Simulation summary

GaTe, sheet by rSCAN -> E_vac − E_CBM 3.78 eV
Nb2AlC MAX phase (P63/mmc), +1% biaxial strain in the (11-20) plane by PET-OMat-S (machine-learned potential) -> elastic strain energy 2.861 meV atom⁻¹, average in-plane stress (σ_xx + σ_yy)/2 (tensile > 0) 3.068 GPa
Sb2Fe2Al2O9 (Pbam) by PBE+U -> atomic volume 13.2 Å^3/atom
Al2PdAu (Fm-3m) by LDA (VWN) -> calculated energy band gap 0.00 eV
ZrSiP2I2 (Pm), at 0.5 GPa by rev-vdW-DF2 -> electronic DOS in a window of about ±0.2 eV centered on the Fermi energy 0.295 states/eV per atom
As3Sb (Pm), at 0.5 GPa by PET-OMAD-S+D3(BJ) (machine-learned potential) (remark: without LO-TO splitting) -> maximum zone-center phonon frequency (no LO-TO splitting) 206 1/cm
ordered Ba2NCl0.2Br0.8 (R-3m), +0.75% uniaxial strain along [11-20] by GGA-PBEsol -> cell parameter along the c axis 116.8 Å, theoretical density 5.234 g/cm³, avg. NN distance r_NN 2.932 Å, shortest N nearest-neighbour distance 2.778 Å, longest center-to-vertex distance in the N coordination polyhedron 2.800 Å, average transverse strain -0.232 %
ordered ZnSe0.5Te0.5 (R3m) by GGA-PBEsol -> atomic volume 25.2 Å^3/atom
CdZnW2O8 (P2), +4.5% shear strain between [001] and [010] by HSE06@PBE -> calculated E_g (direct) 4.786 eV
HfPtSe4 (C2/m) by r2SCAN+D3(BJ) -> a 13.48 Å, b 3.720 Å, cell parameter along the c axis 6.202 Å, theoretical density 8.061 g/cm³, avg. NN distance r_NN 2.564 Å, ∠(a, c) of the conventional cell 114.1 °
Sb2Te3 (R-3m) by r2SCAN+D4 -> calculated E_g (direct) 0.347 eV
Ta5Ni (Cmmm), at 7.5 GPa by GGA-PBE -> electronic DOS in a window of about ±0.2 eV centered on the Fermi energy 0.876 states/eV per atom
α-NaH2N (Fddd), +1.5% uniaxial strain along [001] by GGA-PBE -> electron band mass 0.44 m_0
NiAs-type MoN (P63/mmc), +1% uniaxial strain along [0001] by WC -> electronic DOS in a window of about ±0.2 eV centered on the Fermi energy 0.816 states/eV per atom, average Fermi velocity 3.553 10⁵ m/s
HfSeTe (P-6m2) by GGA-PBE -> electronic DOS in a window of about ±0.2 eV centered on the Fermi energy 0.325 states/eV per atom
Sb2Se2Te (R-3m), +1% biaxial strain in the (0001) plane by HSE06@PBE -> calculated E_g (direct) 0.428 eV
ordered Hf0.25Zr0.25Ti0.5O2 (C222), +2.4% uniaxial strain along [001] by PW91 -> calculated energy band gap 2.17 eV
AgBeSb (P63mc) by PET-MAD-S 1.6 (machine-learned potential) -> bulk modulus 56 GPa
TiO2 (P3221), +2.4% biaxial strain in the (11-20) plane, other dimensions held by GFN1-xTB (tight binding) (remark: doubtful) -> electron band mass 2.15 m_0 [expt.: unstrained TiO2 (anatase, I41/amd): electron mass 1 m_e (single crystal)]
Cu2AgAl2 (R-3m) by EAM (force field) -> min. optical phonon freq. at Γ (imag. as negative) 48.66 1/cm
Fe2GaB2 (P6_3/mmc) by GGA-PBE -> largest on-site spin moment 1.230 μ_B
CoNi2Ge6 (I4/mmm) by SevenNet-0 (machine-learned potential) (remark: without LO-TO splitting) -> maximum zone-center phonon frequency (no LO-TO splitting) 215 1/cm
ZrPtS2Se2, 2D form by revPBE (remark: doubtful) -> E_vac − E_CBM 4.67 eV
Sr2ScNbO6 (P4/mmm) by r²SCAN -> ΔE_f -3.39 eV/atom
GeCSe4 (Cc), +3.38% shear strain between [100] and [010] by GGA-PBE -> elastic strain energy 1.353 meV atom⁻¹, shear stress 0.463 GPa
β-CoAl, +4.5% uniaxial strain along [111] by EAM (force field) -> elastic strain energy 18.10 meV atom⁻¹, σ (uniaxial, tension positive) 10.92 GPa
InB5As6 (Amm2) by RPBE -> electronic DOS in a window of about ±0.4 eV centered on the Fermi energy 0.086 states/eV per atom
InScO3 (R32), +2.25% shear strain between [1-100] and [0001] by LDA (remark: doubtful) -> hole effective mass (harmonic mean over directions) 1.348 m_0
In3PAsSb (Imm2) by B3LYP (remark: doubtful: the run may have ended in a false, metastable or unconverged electronic or spin state) -> calculated E_g (direct) 0.300 eV
ordered Hf0.75Zr0.25O2 (P-42m), +0.5% uniaxial strain along [001] by PET-MAD-S 1.6 (machine-learned potential) -> elastic strain energy 0.280 meV atom⁻¹, σ (uniaxial, tension positive) 1.534 GPa
ordered GaP0.875Sb0.125 (Cm), +1.5% uniaxial strain along [010] by GFN1-xTB (tight binding) -> atomic volume 23.4 Å^3/atom
NiAl2 (P-3m1), +0.5% biaxial strain in the (0001) plane by GGA-PBEsol (remark: doubtful) -> average Fermi velocity 5.801 10⁵ m/s